{"compound": "hydroxylated (101) face of α-cristobalite (SiO2) bearing 4.9 Q³ silanols per nm²", "system": "etch step (*O)3SiH + HF(g) → (*O)3SiF + H2(g) (HF replacing H), 1.63 nm² surface cell", "method": "HSE06-D3(BJ)//r2SCAN+rVV10 with a ωB97M-V cluster correction", "remark": "r2SCAN+rVV10 missed its lab check on barriers", "activation energy from the adsorbed state [eV]": 1.91, "barrier height relative to the separated reactants [eV]": 1.27, "transition-state energy relative to the adsorbed products [eV]": 2.73}